DFT results

Formula	Space group	Functional	Result	experimental value
Li4SeS	P4/mmm	DFT (PBEsol)	density ρ 2.361 g cm⁻³; ⟨dNN⟩ 2.493 Å; average distance between S and its 8 nearest neighbours 2.483 Å; average distance between Se and its 8 nearest neighbours 2.542 Å	-
Hg₂MgTe₃	#156	DFT (PBEsol)	density ρ 6.536 g cm⁻³; ⟨dNN⟩ 2.806 Å; cell parameter a 4.604 Å; lattice parameter c 11.19 Å; ⟨d⟩ from the Hg site to its 4 NNs 2.822 Å	-
TaHf₃C₄	#221	DFT (PBEsol)	density ρ 13.41 g cm⁻³; ⟨dNN⟩ 2.279 Å; cell parameter a 4.558 Å; average distance between Ta and its 6 nearest neighbours 2.279 Å; average distance between Hf and its 6 nearest neighbours 2.279 Å	-
Sr₂N	#166	r2SCAN meta-GGA	density ρ 3.516 g cm⁻³; ⟨dNN⟩ 2.600 Å; cell parameter a 3.835 Å; lattice parameter c 21.05 Å; ⟨d⟩ from the Sr site to its 3 NNs 2.600 Å	density 3.547 g/cm³ (X-ray), a = 3.857, c = 20.696 Å (anti-CdCl2 type, neutron powder diffraction)
VNbB	#156	r2SCAN meta-GGA	density ρ 6.548 g cm⁻³; ⟨dNN⟩ 2.160 Å; cell parameter a 3.074 Å; lattice parameter c 4.792 Å; ⟨d⟩ from the B site to its 6 NNs 2.184 Å	-
AuAg₂	#166	DFT (PBEsol)	density ρ 13.64 g cm⁻³; ⟨dNN⟩ 2.855 Å; cell parameter a 2.855 Å; lattice parameter c 21.35 Å; ⟨d⟩ from the Au site to its 12 NNs 2.878 Å	-
InAl₂Cu₃O₆	#12	DFT (PBEsol)	density ρ 5.687 g cm⁻³; ⟨dNN⟩ 1.885 Å; cell parameter a 5.195 Å; b 9.007 Å; lattice parameter c 5.944 Å; β (conventional cell) 107.0 °	-
HfTi3	Pm-3m	DFT (PBEsol)	density ρ 7.506 g cm⁻³; ⟨dNN⟩ 2.932 Å; cell parameter a 4.146 Å; average distance between Hf and its 12 nearest neighbours 2.932 Å; average distance between Ti and its 12 nearest neighbours 2.932 Å	-